Formula; Symmetry; System; Functional; Result
Ti3TaGa2C2; P3m1, #156; -; r²SCAN; "lattice constant a 3.072 Å; lattice constant c 13.42 Å"
PbBiO2F; P21/m; -; r²SCAN; "lattice constant a 6.553 Å; lattice constant b 3.854 Å; lattice constant c 7.806 Å"
Nb3WS8; Cm; Ta substituting for Nb (site 2 of 3), 1 in 9; rVV10; "lattice constant a 5.770 Å; lattice constant b 3.332 Å; lattice constant c 24.51 Å; mean distance from the doped site to its 6 nearest neighbours 2.488 Å; change in volume per atom 0.014 %"
VNiSi; P3m1, #156; As dopant on a Si site (next to 4 Ni), 1 out of 12; r²SCAN; "lattice constant a 3.812 Å; lattice constant c 9.753 Å; mean distance from the doped site to its 4 nearest neighbours 2.339 Å; change in volume per atom 0.776 %"
Ba2Au7Sn; P-4m2, #115; Ge dopant on a Sn site, 1 out of 4; r²SCAN; "lattice constant a 4.715 Å; lattice constant c 11.17 Å; mean distance from the doped site to its 8 nearest neighbours 2.998 Å; change in volume per atom -0.026 %"
Pd3AuBi2Sb6; R-3, #148; -; r²SCAN; "lattice constant a 9.481 Å; lattice constant c 11.25 Å"
Bi4V2O11; P-1, #2; Zr dopant on a Bi site (site 2 of 2), 1 out of 8; HSE; "lattice constant a 5.627 Å; lattice constant b 5.710 Å; lattice constant c 8.153 Å; mean distance from the doped site to its 7 nearest neighbours 2.207 Å; change in volume per atom -4.395 %"
Si3CGe2; P3m1, #156; -; GGA-PBEsol; "lattice constant a 3.643 Å; lattice constant c 9.113 Å"
Fe3Pt2Ni2; P-1; -; GGA-PBEsol; "lattice constant a 3.597 Å; lattice constant b 4.499 Å; lattice constant c 5.859 Å; density 13.03 g/cm³; mean distance to the nearest neighbour 2.535 Å; mean distance from Pt to its 12 nearest neighbours 2.598 Å"
L21 ScCu2Al; -; Ti dopant on a Sc site, 1 out of 8; r²SCAN; "lattice constant a 6.141 Å; mean distance from the doped site to its 8 nearest neighbours 2.579 Å; change in volume per atom -1.100 %"
WPt14Pd; P4/mmm, #123; Ir dopant on a Pt site (site 1 of 5), 1 out of 28; r²SCAN; "lattice constant a 5.576 Å; lattice constant c 7.827 Å; mean distance from the doped site to its 12 nearest neighbours 2.774 Å; change in volume per atom -0.231 %"
Au4SiO4; P4_2/n, #86; -; r²SCAN; "lattice constant a 6.951 Å; density 10.94 g/cm³; mean distance from Si to its 4 nearest neighbours 1.648 Å"
Th3Pt4; R-3; Ir substituting for Pt (site 3 of 3), 6.25% Ir; r²SCAN; "lattice constant a 13.78 Å; lattice constant c 5.790 Å; mean distance from the doped site to its 10 nearest neighbours 3.070 Å; change in volume per atom -0.250 %"
B-Nb2O5; -; vanadium dopant on a Nb site, 5% V-doped; HSE; "lattice constant a 12.69 Å; lattice constant b 4.879 Å; lattice constant c 5.573 Å; mean distance from the doped site to its 6 nearest neighbours 1.925 Å; change in volume per atom -0.645 %"
fcc Cu; -; Cr at a substitutional site, 1 out of 27; r²SCAN; "lattice constant a 3.591 Å; mean distance from the doped site to its 12 nearest neighbours 2.561 Å; change in volume per atom 1.344 %"
ordered Sn0.4Ge0.2Si0.4; P-1, #2; Bi dopant on a Sn site (next to 1 Ge, 2 Si and 1 Sn), 1 out of 12; GGA-PBEsol; "lattice constant a 4.194 Å; lattice constant b 5.964 Å; lattice constant c 11.01 Å; mean distance from the doped site to its 4 nearest neighbours 2.783 Å; change in volume per atom 1.093 %"